r²SCAN+rVV10 predicts that NiTeSe4 (P-1, no. 2) has an enthalpy of formation of -0.07 eV/atom.

DFT (r2SCAN) gives Cs2SiCl5I (I4mm, no. 107) an ε_s of 6.0.

hybrid DFT (HSE06) gives Ta3P5 (Cmcm, no. 63) an electronic density of states near the Fermi level (within about 0.4 eV) of 0.333 states/eV per atom.

DFT (r2SCAN) predicts that In4P2AsSb (P3m1) (at 4 GPa) has a ΔV/V of -5.921 %.

r²SCAN+D3(BJ)-ATM gives CuPdRhTi (Pmmm, no. 47) an enthalpy of formation of -0.58 eV/atom.

DFT (r2SCAN) gives TiTa3Si2 (Fmm2) (+1.5% biaxial strain in the (001) plane, other dimensions held) an electronic density of states near the Fermi level (within about 0.2 eV) of 0.579 states/eV per atom, a strain energy of 10.71 meV/atom and an average in-plane normal stress (+ tensile, − compressive) of 6.935 GPa.

DFT (PBEsol) predicts that calcium tungstate (I4_1/a, no. 88) (-1% uniaxial strain along [001]) has an ε_s of 11.6. Experimentally, unstrained CaWO4 (I41/a) has a static permittivity of 10 (ceramic, microwave frequency).

DFT (PBEsol) gives NiHfSi (Pnma, no. 62) a mass per unit volume of 10.32 g/cm3, a mean NN distance of 2.445 Å, a lattice constant a of 6.362 Å, a cell length b of 3.754 Å, a cell parameter along the c axis of 7.151 Å and an average Ni-site bond length (4 nearest neighbors) of 2.373 Å.